[r2SCAN] Nb3Ni in Pm-3n, (110) face, spin polarization neglected: E_surf = 2.6 J m⁻²
[r2SCAN] YbNi4P2 in P42/mnm, (211) surface, no spin: E_surf = 1.6 J m⁻²
[r2SCAN+rVV10] Ca2Bi10O17 in P1, (001) surface: E_surf = 0.2 J m⁻²
[r2SCAN] Cs3BAsP in Cc, (11-1) surface: E_surf = 0.2 J m⁻²
[r2SCAN] La3HgO2 in C2/m, (001) face: E_surf = 0.7 J m⁻²
[r2SCAN] perovskite YCrO3, (001) face: E_surf = 1.8 J m⁻²
[r2SCAN+rVV10] Ba3ScTe5 in P6_3/mcm, (11-20) face: E_surf = 0.6 J m⁻²
[r2SCAN] BiO2 in C2/c, (110) face (remark: may be polar): E_surf = 1.1 J m⁻²
[r2SCAN+rVV10] Ag5Te3 in I4/mcm, (110) face (remark: perhaps lowered by a distortion): E_surf = 0.4 J m⁻²
[r2SCAN] Sc2SnO in Pnma, (210) face: E_surf = 0.8 J m⁻²
[r2SCAN+rVV10] ordered HgSe0.75S0.25 in Pmn2_1, (120) face (remark: perhaps lowered by a distortion): E_surf = 0.2 J m⁻²
[r2SCAN+rVV10] Pd5HgZn2 in I4/mmm, (114) face: E_surf = 1.6 J m⁻²
[r2SCAN] Ruddlesden-Popper Ca3Ti2O7, (100) face: E_surf = 0.9 J m⁻²
[r2SCAN] Li2BaMg10 in Fmmm, (101) face: E_surf = 0.7 J m⁻²
[r2SCAN+rVV10] KAg3S2 in Fd-3m, (331) face (remark: perhaps lowered by a distortion): E_surf = 0.5 J m⁻²
[r2SCAN] Cu2BeSiTe4 in I-4, (110) surface (remark: may be polar): E_surf = 0.5 J m⁻²
[r2SCAN] BaNbS3 in P63/mmc, (30-31) surface: E_surf = 0.4 J m⁻²
[r2SCAN] Li3TbP2 in P-3m1, (0001) face: E_surf = 0.6 J m⁻²
[r2SCAN+rVV10] 1T-CrSe2, (0001) face: E_surf = 0.3 J m⁻²
[r2SCAN] Zr2As3Se in P4mm, (111) face: E_surf = 0.7 J m⁻²
[r2SCAN] ordered Ta0.5Nb0.5 in Cmmm, (111) face: E_surf = 2.4 J m⁻²
[r2SCAN+rVV10] Sr2Ga3 in Cmcm, (010) face: E_surf = 0.5 J m⁻²
[r2SCAN] chalcopyrite AuInSe2, (211) face (remark: perhaps lowered by a distortion): E_surf = 0.2 J m⁻²
[r2SCAN] SrTi2Nb2O6 in P4/mmm, (110) surface: E_surf = 1.4 J m⁻²